Calculated properties

* H-containing C_Si complex near the SiO2/4H-SiC(11-20) interface, 6.8 Å deep in the 4H-SiC, measured from interface 1: HISS (remark: one site in one model; shallow levels aren't counted) equilibrium defect charge at E_F − E_V = 0, referenced to the 4H-SiC valence band 1 e, stable charge state at the CBM of 4H-SiC -1 e